Simulation summary

Formula, Symmetry, Case, Functional, Remark, Result
samarium aluminum germanide SmAlGe, No. 109, holes, HSE06, -, thermopower S with 1e+18 carriers/cm³ at room temperature -1 μV K⁻¹; thermopower S with 1e+19 carriers/cm³ at room temperature 4 μV K⁻¹; thermopower S with 1e+20 carriers/cm³ at room temperature 43 μV K⁻¹; thermopower S with 1e+21 carriers/cm³ at room temperature 34 μV K⁻¹
SrSi6N8, No. 44, electrons, HSE06+SOC, -, thermopower S with 1e+18 carriers/cm³ at room temperature -563 μV K⁻¹; thermopower S with 1e+19 carriers/cm³ at room temperature -365 μV K⁻¹; thermopower S with 1e+20 carriers/cm³ at room temperature -173 μV K⁻¹; thermopower S with 1e+21 carriers/cm³ at room temperature -41 μV K⁻¹
Ag2InAlO4, P-3m1, electrons, r2SCAN+SOC, "The undoped crystal's own electrons and holes change the coefficient by 10 μV/K or more up to 10¹⁸ per cm³ at 900 K, and the second set's often at heavier doping and lower temperature too. Those values hang on the gap, and on giving electrons and holes the same relaxation time. r2SCAN usually makes a gap too narrow. HSE06 gives these bands a gap of 2.03 eV", thermopower S with 1e+18 carriers/cm³ at room temperature -376 μV K⁻¹; thermopower S with 1e+19 carriers/cm³ at room temperature -188 μV K⁻¹; thermopower S with 1e+20 carriers/cm³ at room temperature -57 μV K⁻¹
spinel Y2ZnS4, -, electrons, r2SCAN+SOC, -, thermopower S with 1e+18 carriers/cm³ at room temperature -326 μV K⁻¹; thermopower S with 1e+19 carriers/cm³ at room temperature -146 μV K⁻¹; thermopower S with 1e+20 carriers/cm³ at room temperature -41 μV K⁻¹